Crystal & Space group & System & Functional & Remark & Surface energy per unit area [J/m2] & measured \\
\hline
calcium palladium hydride (Ca$_{2}$PdH$_{4}$) & I4/mmm & (100) surface, 8.8 Å film & vdW-DF-cx & doubtful: it includes the strain energy of another functional's geometry & 1.2 & - \\
calcium zinc oxide (Ca$_{5}$ZnO$_{6}$) & C2/m & (010) surface, 10.0 Å film & DFT (PBEsol) & - & 1.4 & - \\
Pt & Fm-3m & (110) surface, 9.7 Å film & SevenNet-l3i5 (machine-learned potential) & - & 1.5 & Pt (Fm-3m): mean surface energy 2.28 J/m² (at the melting point) \\
tantalum tungsten molybdenum phosphide (TaWMo$_{2}$P$_{4}$) & P3m1 & (11$\bar{2}$0) surface, 4.8 Å film & PET-OMat-S (machine-learned potential) & - & 2.1 & - \\
intermetallic CaPt$_{2}$Ga$_{2}$ & I4/mmm & (100) surface, 6.1 Å film & HSEsol & doubtful: it includes the strain energy of another functional's geometry & 1.1 & - \\
LaAg3Al & I4mm & (100) surface, 4.3 Å film & DFT (LDA) & doubtful: it includes the strain energy of another functional's geometry & 1.1 & - \\
Rb$_{2}$TeCl$_{6}$ & I4/m & (101) surface, 11.8 Å film & WC & doubtful: it includes the strain energy of another functional's geometry & 0.0 & - \\
intermetallic MnNi$_{2}$Cu & I4/mmm & (100) surface, 3.6 Å film & DFT (r2SCAN) & - & 2.1 & - \\
intermetallic MgScNi & P4/mmm & (110) surface, 9.0 Å film & DFT (PBEsol) & - & 1.2 & - \\
intermetallic Pt$_{2}$NiCu$_{3}$ & I4$_{1}$/amd & (001) surface, 5.5 Å film & r2SCAN+rVV10 & doubtful: the cells may be in different spin or electronic states, so their differences needn't come from the stated change & 2.2 & - \\
CuBaBSe$_{3}$ & C2/m & (100) surface, 10.3 Å film & hybrid DFT (HSE06) & doubtful: it includes the strain energy of another functional's geometry & 0.3 & - \\
titanium manganese antimonide (TiMnSb) & P4/nmm & (100) surface, 4.1 Å film & BLYP & doubtful: it includes the strain energy of another functional's geometry & 1.0 & - \\